Relaxed structures from a DFT study of RhCl adsorbed on Rh(211) precovered with 3.7 P per nm²

They can include metastable forms and reference structures, such as a clean host or a free molecule. Learned potentials proposed many of the starting structures, and made any amorphous part.

A slab (ClP4Rh73), relaxed in rev-vdW-DF2 with the first 36 atoms held:
78
Lattice="10.4379 0 0 -2.0876 10.227 0 0 0 25" pbc="T T F"
Rh 9.394 0.852 6
Rh 7.307 2.557 6
Rh 5.219 4.261 6
Rh 3.131 5.966 6
Rh 1.044 7.67 6
Rh -1.044 9.375 6
Rh 3.479 0 6.778
Rh 1.392 1.704 6.778
Rh -0.696 3.409 6.778
Rh 7.654 5.114 6.778
Rh 5.567 6.818 6.778
Rh 3.479 8.523 6.778
Rh 5.915 0.852 7.556
Rh 3.827 2.557 7.556
Rh 1.74 4.261 7.556
Rh -0.348 5.966 7.556
Rh 8.002 7.67 7.556
Rh 5.915 9.375 7.556
Rh 0 0 8.334
Rh 8.35 1.704 8.334
Rh 6.263 3.409 8.334
Rh 4.175 5.114 8.334
Rh 2.088 6.818 8.334
Rh 0 8.523 8.334
Rh 2.436 0.852 9.112
Rh 0.348 2.557 9.112
Rh 8.698 4.261 9.112
Rh 6.611 5.966 9.112
Rh 4.523 7.67 9.112
Rh 2.436 9.375 9.112
Rh 6.959 0 9.89
Rh 4.871 1.704 9.89
Rh 2.783 3.409 9.89
Rh 0.696 5.114 9.89
Rh -1.392 6.818 9.89
Rh 6.959 8.523 9.89
Rh 9.384 0.84 10.605
Rh 7.298 2.545 10.633
Rh 5.193 4.247 10.612
Rh 3.118 5.955 10.646
Rh 1.033 7.645 10.615
Rh -1.056 9.362 10.639
Rh 1.379 1.682 11.423
Rh 9.728 3.397 11.421
Rh 7.637 5.086 11.418
Rh 5.558 6.788 11.412
Rh 3.465 8.514 11.406
Rh 1.368 10.2 11.434
Rh 5.9 0.835 12.183
Rh 3.818 2.542 12.201
Rh 1.737 4.254 12.182
Rh -0.36 5.956 12.202
Rh 7.987 7.665 12.191
Rh 5.93 9.39 12.192
Rh 10.413 0.028 13.008
Rh 8.391 1.699 12.981
Rh 6.237 3.436 12.977
Rh 2.079 6.858 13.031
Rh 0.028 8.506 12.994
Rh 4.209 5.111 13.056
Rh 0.363 2.574 13.735
Rh 6.657 5.973 13.723
Rh 4.534 7.646 13.7
Rh 2.387 0.799 13.833
Rh 8.637 4.196 13.84
Rh 2.442 9.418 13.764
Rh 6.957 0.098 14.524
Rh 4.863 1.747 14.473
Rh 2.766 3.356 14.495
Rh 0.651 5.09 14.47
Rh -1.369 6.807 14.473
Rh 7.003 8.52 14.578
P 7.167 2.447 14.853
P 2.871 5.634 14.896
P -1.159 9.197 14.859
Rh 2.899 7.685 15.799
P 5.035 8.462 15.801
Cl 1.421 8.2 17.43

A slab (ClP4Rh73), relaxed in rev-vdW-DF2 with the first 36 atoms held:
78
Lattice="10.4379 0 0 -2.0876 10.227 0 0 0 25" pbc="T T F"
Rh 9.394 0.852 6
Rh 7.307 2.557 6
Rh 5.219 4.261 6
Rh 3.131 5.966 6
Rh 1.044 7.67 6
Rh -1.044 9.375 6
Rh 3.479 0 6.778
Rh 1.392 1.704 6.778
Rh -0.696 3.409 6.778
Rh 7.654 5.114 6.778
Rh 5.567 6.818 6.778
Rh 3.479 8.523 6.778
Rh 5.915 0.852 7.556
Rh 3.827 2.557 7.556
Rh 1.74 4.261 7.556
Rh -0.348 5.966 7.556
Rh 8.002 7.67 7.556
Rh 5.915 9.375 7.556
Rh 0 0 8.334
Rh 8.35 1.704 8.334
Rh 6.263 3.409 8.334
Rh 4.175 5.114 8.334
Rh 2.088 6.818 8.334
Rh 0 8.523 8.334
Rh 2.436 0.852 9.112
Rh 0.348 2.557 9.112
Rh 8.698 4.261 9.112
Rh 6.611 5.966 9.112
Rh 4.523 7.67 9.112
Rh 2.436 9.375 9.112
Rh 6.959 0 9.89
Rh 4.871 1.704 9.89
Rh 2.783 3.409 9.89
Rh 0.696 5.114 9.89
Rh -1.392 6.818 9.89
Rh 6.959 8.523 9.89
Rh 9.391 0.828 10.631
Rh 7.298 2.544 10.632
Rh 5.201 4.25 10.601
Rh 3.124 5.96 10.638
Rh 1.023 7.657 10.616
Rh -1.06 9.359 10.651
Rh 1.381 1.699 11.385
Rh 9.723 3.391 11.419
Rh 7.635 5.092 11.418
Rh 5.546 6.81 11.443
Rh 3.475 8.497 11.439
Rh 1.371 10.197 11.409
Rh 5.906 0.841 12.174
Rh 3.832 2.566 12.207
Rh 1.736 4.25 12.199
Rh -0.358 5.953 12.198
Rh 7.988 7.662 12.176
Rh 5.916 9.373 12.204
Rh 8.379 1.685 12.992
Rh 6.239 3.449 12.974
Rh 4.2 5.1 13.007
Rh 2.057 6.86 12.992
Rh 10.429 0.034 13.074
Rh 0.024 8.535 13.057
Rh 2.488 0.868 13.675
Rh 0.347 2.608 13.722
Rh 6.635 5.965 13.724
Rh 2.442 9.43 13.723
Rh 8.64 4.196 13.822
Rh 4.409 7.562 14.016
Rh 6.951 0.057 14.541
Rh 4.899 1.744 14.478
Rh 0.674 5.133 14.475
Rh 9.039 6.747 14.486
Rh 2.79 3.414 14.577
Rh 6.962 8.493 14.554
P 2.94 5.77 14.833
P 7.173 2.433 14.851
P -1.232 8.983 14.961
Rh 0.809 0.877 15.581
P 5.177 8.545 15.915
Cl 2.173 2.404 16.719

A slab (ClP4Rh73), relaxed in rev-vdW-DF2 with the first 36 atoms held:
78
Lattice="10.4379 0 0 -2.0876 10.227 0 0 0 25" pbc="T T F"
Rh 9.394 0.852 6
Rh 7.307 2.557 6
Rh 5.219 4.261 6
Rh 3.131 5.966 6
Rh 1.044 7.67 6
Rh -1.044 9.375 6
Rh 3.479 0 6.778
Rh 1.392 1.704 6.778
Rh -0.696 3.409 6.778
Rh 7.654 5.114 6.778
Rh 5.567 6.818 6.778
Rh 3.479 8.523 6.778
Rh 5.915 0.852 7.556
Rh 3.827 2.557 7.556
Rh 1.74 4.261 7.556
Rh -0.348 5.966 7.556
Rh 8.002 7.67 7.556
Rh 5.915 9.375 7.556
Rh 0 0 8.334
Rh 8.35 1.704 8.334
Rh 6.263 3.409 8.334
Rh 4.175 5.114 8.334
Rh 2.088 6.818 8.334
Rh 0 8.523 8.334
Rh 2.436 0.852 9.112
Rh 0.348 2.557 9.112
Rh 8.698 4.261 9.112
Rh 6.611 5.966 9.112
Rh 4.523 7.67 9.112
Rh 2.436 9.375 9.112
Rh 6.959 0 9.89
Rh 4.871 1.704 9.89
Rh 2.783 3.409 9.89
Rh 0.696 5.114 9.89
Rh -1.392 6.818 9.89
Rh 6.959 8.523 9.89
Rh 9.383 0.839 10.602
Rh 7.296 2.549 10.633
Rh 5.193 4.248 10.616
Rh 3.115 5.956 10.649
Rh 1.032 7.644 10.615
Rh -1.057 9.362 10.635
Rh 1.383 1.682 11.427
Rh 9.727 3.401 11.417
Rh 7.638 5.087 11.419
Rh 5.554 6.791 11.418
Rh 3.444 8.523 11.422
Rh 1.366 10.205 11.42
Rh 5.908 0.844 12.182
Rh 3.825 2.545 12.213
Rh 1.741 4.257 12.186
Rh -0.357 5.957 12.2
Rh 7.988 7.659 12.184
Rh 5.93 9.386 12.184
Rh 10.406 0.03 13.003
Rh 8.392 1.702 12.967
Rh 6.224 3.426 12.998
Rh 2.08 6.854 13.049
Rh 0.017 8.506 12.988
Rh 4.204 5.114 13.064
Rh 0.358 2.583 13.734
Rh 6.657 5.961 13.723
Rh 4.539 7.643 13.694
Rh 2.444 9.42 13.732
Rh 2.355 0.827 13.797
Rh 8.636 4.189 13.847
Rh 7.006 0.073 14.514
Rh 4.899 1.732 14.54
Rh 2.763 3.365 14.498
Rh 0.652 5.094 14.478
Rh -1.367 6.792 14.47
Rh 7.005 8.5 14.562
P 7.19 2.439 14.848
P -1.197 9.162 14.848
P 2.876 5.623 14.941
Rh 2.936 7.685 15.78
P 5.093 8.429 15.815
Cl 1.97 10.097 16.132

A slab (ClP4Rh73), relaxed in rev-vdW-DF2 with the first 36 atoms held:
78
Lattice="10.4379 0 0 -2.0876 10.227 0 0 0 25" pbc="T T F"
Rh 9.394 0.852 6
Rh 7.307 2.557 6
Rh 5.219 4.261 6
Rh 3.131 5.966 6
Rh 1.044 7.67 6
Rh -1.044 9.375 6
Rh 3.479 0 6.778
Rh 1.392 1.704 6.778
Rh -0.696 3.409 6.778
Rh 7.654 5.114 6.778
Rh 5.567 6.818 6.778
Rh 3.479 8.523 6.778
Rh 5.915 0.852 7.556
Rh 3.827 2.557 7.556
Rh 1.74 4.261 7.556
Rh -0.348 5.966 7.556
Rh 8.002 7.67 7.556
Rh 5.915 9.375 7.556
Rh 0 0 8.334
Rh 8.35 1.704 8.334
Rh 6.263 3.409 8.334
Rh 4.175 5.114 8.334
Rh 2.088 6.818 8.334
Rh 0 8.523 8.334
Rh 2.436 0.852 9.112
Rh 0.348 2.557 9.112
Rh 8.698 4.261 9.112
Rh 6.611 5.966 9.112
Rh 4.523 7.67 9.112
Rh 2.436 9.375 9.112
Rh 6.959 0 9.89
Rh 4.871 1.704 9.89
Rh 2.783 3.409 9.89
Rh 0.696 5.114 9.89
Rh -1.392 6.818 9.89
Rh 6.959 8.523 9.89
Rh 9.376 0.841 10.617
Rh 7.297 2.542 10.641
Rh 5.203 4.248 10.583
Rh 3.124 5.952 10.644
Rh 1.038 7.648 10.605
Rh -1.048 9.371 10.624
Rh 1.376 1.682 11.422
Rh 9.728 3.397 11.43
Rh 7.643 5.102 11.416
Rh 5.557 6.812 11.443
Rh 3.471 8.5 11.449
Rh 1.37 10.201 11.42
Rh 5.894 0.832 12.195
Rh 3.811 2.537 12.187
Rh 1.743 4.238 12.203
Rh -0.345 5.965 12.2
Rh 7.986 7.658 12.172
Rh 5.914 9.383 12.206
Rh 6.264 3.427 12.919
Rh 10.412 0.031 12.998
Rh 8.385 1.699 13.007
Rh 4.217 5.125 12.964
Rh 2.081 6.841 13.007
Rh 0.034 8.503 12.982
Rh 0.372 2.594 13.736
Rh 2.443 9.416 13.73
Rh 2.369 0.775 13.813
Rh 8.693 4.211 13.842
Rh 6.655 5.961 13.8
Rh 4.452 7.619 13.998
Rh 4.832 1.669 14.484
Rh 2.751 3.401 14.506
Rh 0.709 5.139 14.48
Rh -1.369 6.814 14.467
Rh 7.028 8.526 14.543
Rh 6.963 0.145 14.57
P 7.145 2.605 14.903
P 3.05 5.772 14.88
P -1.134 9.207 14.852
Rh 5.309 4.249 15.241
P 5.237 8.619 15.888
Cl 3.901 2.636 16.557
